Within ωB97X-D3(BJ), gaseous Ti(OMe)3(SMe)⁺ (doublet, cation of: (methanethiolato)trimethoxotitanium) is found to have a highest Hirshfeld spin density on a single methoxy group of 0.02 and a Hirshfeld spin population on the methanethiolato ligand of 0.95.